- Fr2NbOF5 (space group I4mm), -3% uniaxial strain along [100]: PET-MAD-S 1.6 (machine-learned potential) average volume per atom 23.6 Å³/atom